CuAgAl2Se2Te2 [P1] was studied in hybrid DFT (HSE06), where its average distance from Ag to its 4 nearest neighbors equals 2.713 Å. Within DFT (r2SCAN), Ag2CdSnSSe3 [Cm] is found to have an average distance from Ag to its 4 nearest neighbors of 2.621 Å. Within DFT (r2SCAN), Ag2Al2Se3Te [C2] is found to have an average distance from Ag to its 4 nearest neighbors of 2.704 Å. Within DFT (r2SCAN), Ag2HgSiSe3Te [Cm] is found to have an average distance from Ag to its 4 nearest neighbors of 2.680 Å. Within DFT (r2SCAN), YAgSe2 [C2/m] is found to have an average distance from Ag to its 4 nearest neighbors of 2.699 Å. Fr2CuAgO4 [Amm2] was studied in DFT (r2SCAN), where its average distance from Ag to its 4 nearest neighbors equals 1.994 Å. AgAuGe2Se2S4 [Cm] was studied in rVV10, where its average distance from Ag to its 4 nearest neighbors equals 2.619 Å and its average distance from Au to its 4 nearest neighbors equals 2.533 Å. Within DFT (r2SCAN), Yb2Ag3RuSi4 [C222] is found to have an average distance from Ag to its 4 nearest neighbors of 2.576 Å. Ag2HgSiSeTe3 [Cm] was studied in DFT-PBEsol, where its average distance from Ag to its 4 nearest neighbors equals 2.698 Å.